When W incorporated on the Sb sublattice (W_Sb) (5-fold site) in orthorhombic antimony trisulfide (1 in 16) is calculated with MACE-MPA-0 (machine-learned potential) (remark: doubtful: it includes the strain energy of another functional's geometry), the substitution energy is 1.15 eV.
When the (1 1 0) orthorhombic CaInClBr2 surface (Cmcm, no. 63) (12.2 Å film) is calculated with HISS (remark: doubtful: it includes the strain energy of another functional's geometry), the surface energy per unit area is 0.24 J/m².
We ran PBEsol+DMFT on Li substituting for Pt in half-Heusler TiPtGe (F-43m) (1 in 8) and found that its largest screened d-shell local moment in the paramagnetic phase is 0.175 Bohr magnetons and its largest instantaneous d-shell moment m_inst is 1.588 Bohr magnetons.
Experiment gives Ca2Sn (PbCl2 type, Pnma) a band gap of 0.9 eV. We ran GW (G0W0 from HSE06) on antifluorite dicalcium stannide and found that its calculated width of the largest electronic gap close to E_F is 1.080 eV and its calculated E_LUMO − E_HOMO is 1.080 eV.
When the (10-10) surface of Ca3PdIn3Sn2 (P-62m) (19.6 Å film) is calculated with rev-vdW-DF2 (remark: doubtful), the density of states N(E) averaged over approximately E_F ± 0.2 eV is 0.467 states/eV per atom.
When the (1 0 1) tetragonal Nb5W4Mo surface (P4/mmm, no. 123) (12.6 Å film) is calculated with r2SCAN+SOC (remark: doubtful: it includes the strain energy of another functional's geometry), the surface energy per unit area is 3.36 J/m².
We ran DFT-r2SCAN on Br incorporated on the Te sublattice (Br_Te) in tetragonal PbTe2 (I4/mcm, no. 140) (1 in 16) and found that its density of states N(E) averaged over approximately E_F ± 0.4 eV is 0.206 states/eV per atom.
When the (1 0 1) tetragonal VW2Cr3 surface (P4/mmm, no. 123) (11.2 Å film) is calculated with OFR2, the vacuum work function is 3.96 eV.
We ran SCAN+rVV10 on the (11-20) rhombohedral Ge2Si7C surface (R3m, no. 160) (7.5 Å film) and found that its vacuum work function is 4.68 eV.
We ran DFT-PBEsol on the (11-20) hexagonal Hf2GeN surface (P6_3/mmc, no. 194) (4.8 Å film) and found that its density of states N(E) averaged over approximately E_F ± 0.2 eV is 0.572 states/eV per atom.
When a 2D sheet of trigonal Zr2TiSe6 (P-31m, no. 162) (1 layer) is calculated with HSE06+D3, the nearest-neighbor distance averaged over all atoms is 2.595 Å, the distance between the outermost atomic planes is 3.094 Å and the a-axis lattice constant is 6.417 Å.
We ran DFT-r2SCAN on a neutral H interstitial (H_i) in hexagonal Mg3Y3CuGe2 (P-62m, no. 189) (27-atom cell, from the pure elements) and found that its formation enthalpy is -0.24 eV.
When triclinic In3AlAs2Sb2 (P1, no. 1) is calculated with DFT-r2SCAN, the a-axis lattice constant is 4.396 Å, the b-axis lattice constant is 7.598 Å and the lattice parameter c is 7.641 Å.
When the neutral Ge vacancy (V_Ge) in cubic SnPtGe (F-43m, no. 216) (24-atom cell) is calculated with DFT-PBEsol, the density of states N(E) averaged over approximately E_F ± 0.4 eV is 0.360 states/eV per atom.
When the neutral Sc vacancy (V_Sc) in hexagonal Mg3Sc3Rh2 (P-62m, no. 189) (24-atom cell, from the pure elements) is calculated with r2SCAN+SOC (remark: doubtful: it includes the strain energy of another functional's geometry), the formation enthalpy is 2.91 eV.
We ran HISS on the (1 0 0) orthorhombic ScAgGa surface (Immm, no. 71) (6.7 Å film) and found that its vacuum work function is 4.26 eV.
We ran DFT-r2SCAN on orthorhombic Ca2Ir4CuGe3 (C222, no. 21) and found that its a-axis lattice constant is 5.889 Å, its b-axis lattice constant is 5.891 Å and its lattice parameter c is 10.19 Å.
We ran DFT-PBEsol on As substituting for N in Sr3NBi (Pm-3m) (1 in 7) and found that its substitution energy is 0.59 eV.
When Bi incorporated on the Te sublattice (Bi_Te) (4-fold site) in cubic Nb3Sb2Te5 (I-43m, no. 217) (1 in 20) is calculated with DFT-r2SCAN, the substitution energy is 1.45 eV.
We ran DFT-r2SCAN on As incorporated on the Te sublattice (As_Te) in cubic Ag3VTe4 (P-43m, no. 215) (1 in 16) (remark: doubtful) and found that its substitution energy is 0.86 eV.
When Cu incorporated on the Mg sublattice (Cu_Mg) in rhombohedral CaMgTi2O6 (R3, no. 146) (1 in 4) is calculated with DFT-PBEsol, the substitution energy is 5.18 eV.
We ran DFT-r2SCAN on Ru incorporated on the Ga sublattice (Ru_Ga) in alpha-silver gallium oxide (R-3m, no. 166) (1 in 7) and found that its substitution energy is 3.03 eV.
We ran rVV10 on a 2D sheet of rhombohedral Y2CI2 (R-3m, no. 166) (1 layer) and found that its formation energy is -1.18 eV atom⁻¹.
When trigonal SrPb2Te3 (P-3m1, no. 164) is calculated with SOGGA, the V/N is 34.0 Å³ per atom.